Task: estimate the rev-vdW-DF2 result for WGeSi in I4mm (remark: doubtful: the average over energy may be far from the value at the Fermi level itself, and can even change the other way).
Answer: near-Fermi-level density of states (DOS, window half-width ≈ 0.4 eV) 0.197 states/eV per atom